Computed values

At the r2SCAN on r2SCAN+rVV10 geometries level, a surface Ir atom (bonded to 9 Ir, and to W of the adsorbate; level with the adsorbate-free surface's top heavy atom) beside intact adsorbed WOCl4 on pristine iridium (111) substrate (surface concentration Γ = 0.98 nm⁻²) (remark: partly dissociated, with a bond stretched by over 18%; at best metastable, as a reacted form is lower) shows an Ir Bader charge (ground state) of -0.23 e and an Ir Bader charge (core-hole state, incl. hole charge) of -0.37 e.